[HISS+SOC] gallium niobate (GaNbO4) (space group P2/c, No. 13), (010)-oriented surface, film thickness 5.6 Å (remark: doubtful: it includes the strain energy of another functional's geometry): surface formation energy = 0.62 J/m2
[DFT-r2SCAN] Sr2Pd2Ag (space group P4/mbm, No. 127), platinum incorporated on the palladium sublattice, site fraction 1/12: a = 7.620 Å, c lattice constant = 4.248 Å, average distance from the impurity site to the 9 nearest atoms = 3.032 Å, ΔV/V (per-atom volumes) = -0.114 %
[DFT-r2SCAN] CuSnBiSe3 (space group P2_1/m, No. 11), neutral bismuth monovacancy, 24-atom supercell, referenced to the pure elements: formation energy E_f = 0.90 eV
[vdW-DF3-opt2] Cd2Hg2MgZn5Se10 (space group Pm, No. 6) (remark: doubtful: it includes the strain energy of another functional's geometry): mixing energy relative to CdHgZn3Se5 and CdHgMg3Se5 in the R3m structure = 3.934 meV/atom